Simulation summary

compound & space group & system & theory & E$_{vac}$ − E$_{VBM}$ [eV] \\
\hline
Cs$_{2}$PbZn$_{2}$S$_{4}$ (cesium lead zinc sulfide) & C2/m & (010) face, t$_{film}$ = 8.1 Å & r2SCAN meta-GGA & 4.27 \\
KO3Br & R3m & (11-20) surface, 11.9 Å film & DFT-LDA & 6.72 \\
VNbO$_{4}$ (vanadium niobium oxide) & C2/m & (110) face, t$_{film}$ = 7.3 Å & r2SCAN meta-GGA & 4.91 \\
Mg$_{2}$Sc$_{2}$MnS$_{6}$ (magnesium scandium manganese sulfide) & - & (110) surface slab, approximately 10 Å thick, indexed in the ordered unit cell, with Se on the outermost S sites & HISS & 6.37 \\
K2CdGeO4 & I-4 & (100) surface, 11.8 Å film & vdW-DF2 & 6.00 \\
BaGaAlTe$_{4}$ (barium gallium aluminum telluride) & P4/nbm & (100) face, t$_{film}$ = 12.6 Å & r2SCAN meta-GGA & 5.63 \\
Cd3Zn2S3Te2 & Cm & (010) surface, 4.2 Å film & HISS & 6.60 \\
PtOF2 & Pca21 & sheet, 2 layers & HSE06+D3 & 10.50 \\